DFT results

crystal & space group & case & functional & volume [Å³ per atom] \\
\hline
trigonal Al2 Cu3 Pd1 Zr2 & P3m1, No. 156 & - & HISS & 15.8 \\
AuBiIn & F-43m & - & DFT-PBEsol & 26.0 \\
half-Heusler YPdSb & - & - & TM & 23.2 \\
tetragonal Ga2 Mg1 Sr1 Zn1 & I-4m2, No. 119 & +1.5% (110) biaxial strain & hybrid DFT (HSE06) & 22.9 \\
cubic In1 N1 Y3 & Pm-3m, No. 221 & - & r²SCAN+SOC & 22.2 \\
orthorhombic Al1 B1 N1 P1 & Pmc2$_1$, No. 26 & - & PET-OMAD-S (machine-learned potential) & 10.9 \\
BSeCl & Amm2 & -1% uniaxial strain along [010] & r²SCAN+rVV10 & 23.8 \\
hexagonal As1 Ge1 La2 Pd2 & P-6m2, No. 187 & external pressure of 4 GPa & hybrid DFT (HSE06) & 21.8 \\